Task: estimate the BEEF-vdW on rescaled rev-vdW-DF2 geometries result for substitutional Ta at the Co site 3.0 Å below the Co/Si-terminated CoSi(100) surface (remark: the same calculation in rev-vdW-DF2 missed its lab check on pure metals).
Answer: segregation energy relative to the equivalent site 4.3 Å below the surface (negative if this site is favored) -0.50 eV